Computed values

r2SCAN ΔSCF on r2SCAN+rVV10 geometries run on (101) face of alpha-cristobalite SiO2 carrying 4.9 hydroxyls per square nanometre as single silanols, C atom (in C2H6GaO; bonded to 3 H and C) of the adsorbed product of the step O-GaEt2* + H2O → O-GaEt(OH)* + C2H6 (earlier: GaEt3 binds at O-H and loses Et as C2H6), 0.61 nm⁻² coverage (remark: not checked against measurements; the product may have lower forms) finished: C 1s binding energy shift relative to C bonded to 3 H and C in gas-phase GaEt3 = -0.08 eV, initial-state part of the C 1s shift (relative to C bonded to 3 H and C in gaseous GaEt3) = 0.51 eV, final-state (screening) part of the C 1s shift (relative to C bonded to 3 H and C in gaseous GaEt3) = -0.59 eV